[r²SCAN] La8Au2In (space group C2/m): density of states at the Fermi level = 0.83 per eV per atom
[r²SCAN] Ta3W (space group P2/m, no. 10): density of states at the Fermi level = 0.95 per eV per atom
[r²SCAN] Sc12Pt6Bi (space group Im-3): density of states at the Fermi level = 0.55 per eV per atom
[r²SCAN] Ti6ZnIn (space group P4/mmm): density of states at the Fermi level = 0.84 per eV per atom